First-principles data

A freestanding sheet of ordered GaSe$_{0.5}$S$_{0.5}$ (Cm) (layer count 1) was studied in rVV10 (remark: doubtful), where its conduction band minimum below the vacuum level equals 4.2 eV.
a (001)-oriented Ca$_{4}$CuIr surface (C2/c) (8.0-Å-thick slab) was studied in HISS (remark: doubtful: it includes the strain energy of another functional's geometry), where its specific surface energy equals 0.7 J/m2.
A neutral Pb vacancy (site 1 of 4) in Mg3Pb4S3Se4 (R3m) (42-atom cell) was studied in r2SCAN meta-GGA, where its mean radial displacement of the defect's first coordination shell (positive outward) equals 0.075 Å and its largest host-atom relaxation distance equals 0.156 Å.
A neutral Ni-on-Al antisite (Ni$_{\mathrm{Al}}$) in AlLaNiPt (R3m) (calculated in a cell of 32 atoms) was studied in r2SCAN meta-GGA, where its average DOS within approximately ±0.4 eV of the Fermi level equals 0.546 states/eV per atom.
a (110)-oriented AgCa$_{4}$CuN$_{2}$ surface (Amm2) (4.3-Å-thick slab) was studied in N12 (remark: doubtful: it includes the strain energy of another functional's geometry), where its specific surface energy equals 1.2 J/m2.
A neutral vacancy on the Sr sublattice (V$_{\mathrm{Sr}}$) (site 1 of 2) in In$_{12}$ScSr$_{3}$ (P4/mmm) (supercell size: 32 atoms, reference: pure elements) was studied in HSE06 hybrid DFT (remark: doubtful: it includes the strain energy of another functional's geometry), where its formation enthalpy equals 1.9 eV.
Within HSE06 hybrid DFT, Ta substituting for Ti in SnB2TiO6 (R-3) (1 in 4) is found to have a calculated energy separation between the highest filled and lowest empty states of 0.793 eV, a M$_{tot}$ per cell of 1 Bohr magnetons and a largest local spin magnetic moment μ$_{spin}$ of 0.710 Bohr magnetons.
a (001)-oriented ordered Hf$_{0.2}$Ti$_{0.8}$C surface (I4/m) (8.7-Å-thick slab) was studied in r2SCAN meta-GGA, where its specific surface energy equals 1.8 J/m2.
Within DFT (PBEsol), Ba$_{4}$GaSn$_{8}$TlZn$_{6}$ (I$\bar{4}$2m) is found to have a formation energy per atom of -0.4 eV per atom.
Within r2SCAN+D3(BJ), a freestanding sheet of Se$_{10}$Sn$_{4}$V (C2/m) (2 monolayers) (remark: doubtful: the cells may differ in a second way, such as a distortion that only some of them made, so their differences needn't come from the stated change) is found to have a cleaving energy of 0.3 J/m2.
Within HISS, a neutral Mg interstitial in MgZr3 (Pmmn) (32-atom cell) is found to have an average DOS within approximately ±0.4 eV of the Fermi level of 0.674 states/eV per atom.
Neutral interstitial Ca (Ca$_{\mathrm{i}}$) in CaSi$_{3}$Zn$_{4}$ (P4/mmm) (supercell size: 32 atoms, reference: pure elements) was studied in r2SCAN+rVV10, where its formation enthalpy equals 1.0 eV.